Calculations on a slab model of the orthorhombic Pca21 HfO$_{2}$ (100) surface (free-standing, 2 cation layers) (polar c axis, bare surfaces) with r2SCAN+rVV10 (remark: not checked against measurements; the film left that phase as it relaxed, and what it became depends on the search) yield an eff. coordination no., cation layer 1 from the surface, avg. of both faces of 4.5.
Calculations on a slab model of the orthorhombic Pca21 Hf$_{0.5}$Zr$_{0.5}$O$_{2}$ (101) surface (free-standing, 8 cation layers) (polar axis c, Hf and Zr in alternate planes, with 1 × (O replaced by N on the positive face and O replaced by F on the negative face) per 37 Å² cell) with r2SCAN+rVV10 (remark: not checked against measurements) yield an ECN of cation layer 1 from the P+ surface of 4.6, an ECN of cation layer 2 from the P+ surface of 6.1, an ECN of cation layer 3 from the P+ surface of 6.7, an ECN of cation layer 4 from the P+ surface of 6.7, an ECN of cation layer 5 from the P+ surface of 6.6 and an ECN of cation layer 6 from the P+ surface of 6.7.
With r2SCAN+rVV10, we obtain for a freestanding (110)-oriented monoclinic ZrO$_{2}$ (P21/c) thin film with a thickness of 8 cation layers (both surfaces substituted, each with 1 × (3 O → 2 N) per 39 Å²) (remark: not checked against measurements) an eff. coordination no., cation layer 1 from the surface, avg. of both faces of 4.8, an eff. coordination no., cation layer 2 from the surface, avg. of both faces of 5.9, an eff. coordination no., cation layer 3 from the surface, avg. of both faces of 6.8 and an eff. coordination no., cation layer 4 from the surface, avg. of both faces of 6.6.